Ge diffusion along the coincidence interface of Cu(111) with Si-terminated 3C-SiC(111), matched at 13:9 surface cells, rotated by 13.9°, SiC strained by -1.4% and -1.4%
functional: RPBE
remark: the same calculation in r2SCAN missed its lab check; an idealized interface
relative energy of substitutional Ge, referenced to the most stable Ge state there: 0.00 eV
energy of the Ge–vacancy complex on Cu sites above the most stable Ge configuration there: 0.83 eV